SnGe3SeTe3 [No. 6], (001) plane strained biaxially by -1% / LDA / atomic volume: 26.2 Å^3/atom
Sc3AuGa2AlGe2 [No. 38] / LDA (remark: doubtful: it includes the strain energy of another functional's geometry) / E_f: -0.71 eV/atom
Ga4P2AsSb [No. 25] / HISS / atomic volume: 22.5 Å^3/atom
MgCd3SSe3 [R3m], +1% biaxial strain in the (0001) plane / HSE06 / calculated band gap Eg: 1.84 eV
Sc2SbAsO6 [No. 160], (10-10) biaxial strain, ε∥ = +1.6%, ε⊥ = 0 / PET-OMat-S+D3(BJ) (machine-learned potential) / lowest ω_opt(Γ) (< 0 if imaginary): 62.48 cm^-1
famatinite InGa3As4, external pressure of 1.5 GPa / CHGNet 0.3.0 (machine-learned potential) (remark: without LO-TO splitting) / highest optical phonon frequency at Γ: 163 cm^-1
Co2PdNi3As3 [No. 38] / AM05 / E_f: -0.29 eV/atom
barium indate [No. 14], constrained to the Ba2Bi2O5 lattice / HSE06 / lowest ω_opt(Γ) (< 0 if imaginary): -82.02 cm^-1